DFT results

[r2SCAN meta-GGA] Y5Pd4In (space group P4/mmm): formation energy = -0.8 eV/atom
[r2SCAN+U] monoclinic CuAl2(P2O7)2 (space group P21/c): formation energy = -2.6 eV/atom
[r2SCAN+U+rVV10] Na5CrBr8 (space group Cmmm): formation energy = -1.5 eV/atom
[r2SCAN meta-GGA] monoclinic RbAcGeO4 (space group P21/m): formation energy = -2.5 eV/atom
[r2SCAN+rVV10] monoclinic Rb5US6 (space group C2/m): formation energy = -1.4 eV/atom
[r2SCAN meta-GGA] tetragonal RhPd6Pt (space group P4/mmm): formation energy = 0.0 eV/atom
[r2SCAN meta-GGA] AgAu6 (space group R-3): formation energy = 0.0 eV/atom
[r2SCAN+U] monoclinic Y2CoF8 (space group C2/m): formation energy = -3.9 eV/atom